Simulation summary

Mo2CrRuN4(11-20) [P3m1, trigonal], d_slab = 4.2 Å by PBEsol => WF 4.28 eV